Simulation summary

CoAuCu [#156] / EAM (force field) (remark: without LO-TO splitting) / highest-frequency Γ mode without LO–TO splitting: 234 cm-1
SnO2 [#12] / r²SCAN (remark: without LO-TO splitting) / highest-frequency Γ mode without LO–TO splitting: 756 cm-1 [experiment: SnO2 (rutile, P42/mnm): highest zone-centre phonon 782 cm⁻¹ (single crystal, B2g, Raman active)]
NaAg3ZrSe4 [P-43m], +1% biaxial strain in the (111) plane / r²SCAN (remark: without LO-TO splitting) / highest-frequency Γ mode without LO–TO splitting: 268 cm-1
In3GaAsP3 [#160] / r²SCAN (remark: without LO-TO splitting) / highest-frequency Γ mode without LO–TO splitting: 358 cm-1
Ca2TaNO3 [#63] / r²SCAN (remark: without LO-TO splitting) / highest-frequency Γ mode without LO–TO splitting: 1028 cm-1
Ti2PtAl3 [P3m1] / HSE06 (remark: without LO-TO splitting) / highest-frequency Γ mode without LO–TO splitting: 368 cm-1
CaClI [#12], uniaxial strain ε = +3% along [001] / SevenNet-l3i5+D3(BJ) (machine-learned potential) (remark: without LO-TO splitting) / highest-frequency Γ mode without LO–TO splitting: 223 cm-1
Si7C [Amm2] / r²SCAN (remark: without LO-TO splitting) / highest-frequency Γ mode without LO–TO splitting: 628 cm-1
SnGe5C2 [R3m], +0.75% biaxial strain in the (0001) plane / PET-OMAD-S (machine-learned potential) (remark: without LO-TO splitting) / highest-frequency Γ mode without LO–TO splitting: 818 cm-1
TiPdNiAl [F-43m] / LDA (remark: without LO-TO splitting) / highest-frequency Γ mode without LO–TO splitting: 303 cm-1
Ga3AlAs3Sb [#160] / PBEsol (remark: without LO-TO splitting) / highest-frequency Γ mode without LO–TO splitting: 336 cm-1
Cu2InAlSeS3 [P1] / PBEsol (remark: without LO-TO splitting) / highest-frequency Γ mode without LO–TO splitting: 416 cm-1
ZrRhBi [F-43m], +2% biaxial strain in the (001) plane / r²SCAN (remark: without LO-TO splitting) / highest-frequency Γ mode without LO–TO splitting: 188 cm-1
Ca3S2Te [P-3m1] / r²SCAN (remark: without LO-TO splitting) / highest-frequency Γ mode without LO–TO splitting: 295 cm-1
Cu2InGaTe4 [#82], (110) plane strained biaxially by +2.25% / MACE-MPA-0 (machine-learned potential) (remark: without LO-TO splitting) / highest-frequency Γ mode without LO–TO splitting: 172 cm-1
Na2SnSTe2 [P3m1], on the lattice of Ag2SnSTe2 / PET-OMAD-S (machine-learned potential) (remark: without LO-TO splitting) / highest-frequency Γ mode without LO–TO splitting: 249 cm-1